First-principles data

Compound  Space group  Functional  Remark  ΔE$_{f}$ [eV per atom]
monoclinic Bi$_{4}$Sb$_{2}$Te$_{9}$  Cm  PET-OMat-S+D3(BJ) (machine-learned potential)  -  -0.19
tetragonal Pd$_{6}$InSb  P4/mmm  N12  -  -0.52
monoclinic Ni$_{3}$CoSn$_{3}$  Cm  PBEsol  -  -0.07
rhombohedral BeZn$_{4}$S$_{3}$Se$_{2}$  R3m  MACE-MPA-0 (machine-learned potential)  -  -0.77
hexagonal Pt$_{6}$HfGe$_{4}$  P$\bar{6}$m2  vdW-DF2  -  -0.36
MnV5Cr2  I4/mmm  r2SCAN+rVV10  doubtful: a missing or small moment may come from starting with too little spin, or none  -0.03
triclinic C$_{18}$H$_{22}$N$_{2}$O$_{4}$  P$\bar{1}$  LDA  doubtful: it includes the strain energy of another functional's geometry  -0.34
tetragonal ordered In$_{0.5}$Al$_{0.5}$Ni  P4/mmm  r2SCAN  -  -0.38